First-principles data

compound; space group; system; method; remark; result
ordered Ga0.625Al0.375N; R3m; O_N (site 3 of 8), 4.17% O doping; r2SCAN+rVV10; doubtful; "total magnetic moment per cell 0.104 μ_B; maximum local spin moment 0.002 μ_B"
YHBrI; R3m; -; r2SCAN+D3(BJ); -; orientationally averaged effective hole mass (harmonic average) 0.970 mₑ
Cr2Ir3Rh9Pd2; Fmm2; -; r2SCAN; -; volume 14 Å³/atom
SrLa2AlO; P2/m; -; PBEsol; -; DOS near EF (about ±0.4 eV) 0.569 states/eV per atom
TaSiC2; Cm; Ge_Si (site 1 of 2), 1 out of 12; r2SCAN+SOC; -; DOS near EF (about ±0.4 eV) 0.306 states/eV per atom
Ca2ZnO3; Cmc2_1; -; SevenNet-l3i5+D3(BJ) (machine-learned potential); -; volume 15 Å³/atom
Al2In4N5As; Cm; -; r2SCAN+rVV10; doubtful: it includes the strain energy of another functional's geometry; mixing energy relative to In6N5As and Al6N5As in the P31m structure 31.97 meV atom⁻¹
Mg2Pd3Cu3; Pmmm; Mg_Cu^{0} (next to 4 Cu, 4 Mg and 4 Pd), 32 atoms per supercell; PBEsol; -; DOS near EF (about ±0.4 eV) 0.245 states/eV per atom
CaFeSbO5; C2/c; -; r2SCAN+rVV10; -; maximum local spin moment 3.831 μ_B
Sn2Ge5Si; Pm; neutral Ge vacancy (site 5 of 5), 32-atom cell, from the pure elements; PBEsol; -; formation energy E_f 1.9 eV
Ti4CuSi4; C2/m; (010) surface, 5.4 Å film; LDA; doubtful: it includes the strain energy of another functional's geometry; surface energy per unit area 2.8 J m-2
YNiAl2; Cmmm; -; PBEsol; -; lowest Γ-point phonon frequency excluding acoustic modes (imaginary reported as negative) 93.72 cm^-1
Ni8Al; I4/mmm; (001) surface plane, film thickness 3.5 Å; PBEsol; -; "DOS near EF (about ±0.2 eV) 1.666 states/eV per atom; spin polarization near the Fermi level -71.83 %; maximum local spin moment 0.571 μ_B"
SrRuGe3; P63/mmc; (11-20) surface, 9.2 Å film; MACE-MPA-0 (machine-learned potential); -; surface energy per unit area 0.8 J m-2
SnTiNb2S8; Cm; 2D form, 2-layer stack; r2SCAN; -; DOS near EF (about ±0.2 eV) 0.382 states/eV per atom
Hf3Si2; P4/mbm; Pb_Si, 1 out of 12; HSE03; -; DOS near EF (about ±0.4 eV) 0.553 states/eV per atom